Q: What does r2SCAN meta-GGA give for the (110) surface of Sr2Ca3Cr2O7 (Immm)?
A: The surface energy is 1.0 J/m2.

Task: estimate the r2SCAN meta-GGA result for Sr21Gd2O24 (P2/m).
Answer: shear modulus 57 GPa and Young's modulus 142 GPa

Task: estimate the r2SCAN meta-GGA result for Zr2(CN2)N2 (P-3m1).
Answer: net moment 0.0 μB/atom

Task: estimate the r2SCAN meta-GGA result for Sr2Ca3Si2N6 (C2/c).
Answer: volume 15 Å³/atom